Calculated properties

GaInSTe [R3m] | r²SCAN+D3(BJ)-ATM+SOC | energy of formation: -0.6 eV per atom